| Compound | Space group | Theory | Bulk modulus [GPa] |
|---|---|---|---|
| CuAsO4 | C2/m | r2SCAN+rVV10 | 83 |
| Ni(VO)2(PO4)2 | P21/c | r2SCAN+U | 101 |